Calculated properties

- monoclinic Al4SbPAs2 (Pm): PET-OMAD-S (machine-learned potential) formation enthalpy -0.35 eV per atom